Simulation summary

compound & case & theory & remark & mean Bader net atomic charge on lanthanum [e] & mean Bader net atomic charge on hafnium [e] & mean Bader net atomic charge on silicon [e] & mean Bader net atomic charge on oxygen [e] \\
\hline
tetragonal (P42/nmc) HfO2 with La on 12.5% of the cation sites, Si on 6.25% of the cation sites and compensating vacancies on 3.12% of the O sites & stress-free, one quasi-random Hf26La4Si2O62 cell & r²SCAN+rVV10 & the tetragonal cell is distorted, and is tetragonal only on average & 2.15 & 2.73 & 3.31 & -1.39 \\